Computed values

With DFT (r2SCAN), we obtain for self-diffusion within the plane of the (10-12)[1-210] symmetric tilt grain boundary of Ti (hcp) (remark: this method missed its lab check; the host has moments that may be an artifact) an Em^SIA along [1-210] for Ti of 0.23 eV and an Em^SIA along [10-1-1] for Ti of 0.47 eV.